Simulation summary

We ran r2SCAN+rVV10 on perovskite-type SrTiO3 in which lanthanum replaces 1 of the strontium atoms and aluminum replaces 1 of the titanium atoms in 4 formula units (lowest arrangement found, (001) film at 0% biaxial strain, space group P1) (remark: not checked against measurements; for one orientation of the dopants) and found that its average Al bond length is 1.921 angstrom, its shortest Al–ligand distance is 1.914 angstrom, its effective coordination number (ECN) of aluminum is 6, its max. Al displacement from ideal site is 0.00 angstrom and its max. O displacement from ideal site is 0.31 angstrom.

When Al-doped anatase TiO2 with 2 Al substituting for Ti and 1 oxygen vacancy per 8 formula units (lowest arrangement found, (101) film at 0% biaxial strain, space group P-1) is calculated with r2SCAN+rVV10 (remark: not checked against measurements; the anatase cell is partly reconstructed; for one orientation of the dopants), the average Al bond length is 1.819 angstrom, the shortest Al–ligand distance is 1.778 angstrom, the effective coordination number (ECN) of aluminum is 4.8, the max. Al displacement from ideal site is 0.30 angstrom, the average Ti bond length is 1.931 angstrom and the shortest Ti–ligand distance is 1.778 angstrom.

When rutile-type TiO2 with 2 substitutional Al on the Ti sublattice and 1 vacancy on the O sublattice per 16-formula-unit cell (lowest arrangement found, (110) film at +2% biaxial strain, space group Cm) is calculated with r2SCAN+rVV10 (remark: not checked against measurements; the rutile cell can't hold a distortion that may lower it; for one orientation of the dopants), the average Al bond length is 1.920 angstrom, the shortest Al–ligand distance is 1.878 angstrom, the effective coordination number (ECN) of aluminum is 5.9, the max. Al displacement from ideal site is 0.08 angstrom, the average Ti bond length is 1.945 angstrom and the shortest Ti–ligand distance is 1.764 angstrom.

When the 180° domain wall on (11-20) in wurtzite Al0.875Sc0.125N (the armchair inversion boundary, one random arrangement of 240 sites) is calculated with r2SCAN+rVV10, the mean Al bond length inside a domain is 1.898 angstrom, the mean Sc bond length inside a domain is 2.056 angstrom, the mean bond distance around Al atoms at the domain wall is 1.892 angstrom and the mean bond distance around Sc atoms at the domain wall is 2.053 angstrom.

We ran r2SCAN+rVV10 on TiO2 in the rutile structure with Al on 1 of the Ti sites and F on 1 of the O sites in 8 formula units (lowest arrangement found, (101) film clamped to the lattice of SnO2, space group P1) (remark: not checked against measurements; for one orientation of the dopants) and found that its average Al bond length is 1.920 angstrom, its shortest Al–ligand distance is 1.868 angstrom, its effective coordination number (ECN) of aluminum is 5.7, its max. Al displacement from ideal site is 0.02 angstrom, its average Ti bond length is 1.941 angstrom and its shortest Ti–ligand distance is 1.768 angstrom.

When the (11-20)-plane 180° domain wall of wz-Al0.875La0.125N (the armchair inversion boundary, one random arrangement of 240 sites) is calculated with r2SCAN+rVV10, the mean Al bond length inside a domain is 1.918 angstrom, the mean La bond length inside a domain is 2.353 angstrom, the mean bond distance around Al atoms at the domain wall is 1.913 angstrom and the mean bond distance around La atoms at the domain wall is 2.357 angstrom.

We ran r2SCAN+rVV10 on Al-doped rutile TiO2 with 1 Al replacing Ti and 1 interstitial H per 8 formula units (lowest arrangement found, (110) film at -2% biaxial strain, space group P1) (remark: not checked against measurements) and found that its average Al bond length is 1.895 angstrom, its shortest Al–ligand distance is 1.875 angstrom, its effective coordination number (ECN) of aluminum is 6, its max. Al displacement from ideal site is 0.01 angstrom, its average Ti bond length is 1.922 angstrom and its shortest Ti–ligand distance is 1.795 angstrom.